HSE predicts that a neutral Ir vacancy (site 2 of 2) in MoIr$_6$Rh (space group No. 187) (cell size N$_{atoms}$ = 24) has a density of states within about 0.4 eV of the Fermi energy of 0.736 states/eV per atom. GGA-PBEsol predicts that a (10$\bar{1}$0) slab of Sr$_2$CdO$_3$ (space group No. 164) (12.3 Å thick) has a surface energy of 1.3 J/m². HISS predicts that the (10-10) surface of RbKNaSb (space group P-3m1) (14.6 Å film) (remark: doubtful: the gap is so narrow that the bands may be crossed or inverted) has a theoretical band gap of 0.1 eV. r2SCAN+rVV10 gives a Co atom occupying a Cu lattice site in Ba$_2$CuO$_4$ (space group No. 139) (site fraction 1/5) a density of states within about 0.4 eV of the Fermi energy of 0.438 states/eV per atom, a spin polarization ratio near the Fermi energy of -27.86 %, a cell spin magnetic moment of 3.354 μB and a maximum local spin moment of 2.091 μB. r²SCAN predicts that a neutral N vacancy in Y2SnN (space group R-3m) (28-atom cell) has an average outward displacement of the defect's nearest neighbors of 0.101 Å and a largest atomic shift in the host crystal of 0.104 Å. HISS+SOC gives a (10$\bar{1}$0) slab of Mg$_3$Y$_3$PtSi$_2$ (space group No. 189) (12.4 Å thick) (remark: doubtful: it includes the strain energy of another functional's geometry) a surface energy of 1.4 J/m². HSE gives a (101) slab of Nb$_2$Co (space group No. 140) (7.7 Å thick) a density of states within about 0.2 eV of the Fermi energy of 0.728 states/eV per atom. SevenNet-l3i5 (machine-learned potential) predicts that a neutral Co vacancy in CoCuAl3 (space group R3m) (35-atom cell, from the pure elements) has a ΔE$_f$ of 1.0 eV. HSE gives Zn2PCl (space group I-42d) a formation energy from the elements of -0.6 eV per atom. HSE gives a Si atom occupying an As lattice site (next to 4 Al) in Al$_2$BP$_2$As (space group No. 156) (site fraction 1/8) (remark: doubtful: it includes the strain energy of another functional's geometry) a ΔE$_{sub}$ of 2.1 eV. GGA-PBEsol predicts that La$_2$AlSi (space group No. 38) (remark: without LO-TO splitting) has a maximum zone-center phonon frequency (no LO-TO splitting) of 342 cm-1. r2SCAN+D3(BJ)+SOC predicts that a nanosheet of WMo$_2$S$_6$ (space group No. 8) (4 layers thick) (remark: doubtful) has a CBM depth below vacuum of 4.5 eV. HSE gives a neutral Pd vacancy in pyrite-type PdN2 (space group Pa-3) (48-atom cell) (remark: doubtful: the k-points may have missed a band edge, or a crossing of bands) a theoretical largest spacing between adjacent energy levels near the Fermi level of 0.477 eV and a theoretical E$_{gap}$ (HOMO-LUMO) of 0.477 eV. PET-OMat-S (machine-learned potential) gives a neutral Te vacancy (site 1 of 3) in Hf2TiTe6 (space group P-3m1) (36-atom cell, from the pure elements) (remark: doubtful: it includes the strain energy of another functional's geometry) a ΔE$_f$ of 2.7 eV. HSE gives P substituting for Te in CuHg2GaTe4 (space group I-42m) (1 in 16) a ΔE$_{sub}$ of 1.2 eV. HSE gives a nanosheet of Zr$_6$PS$_9$Te$_2$ (far configuration) an ionisation energy of 6.2 eV.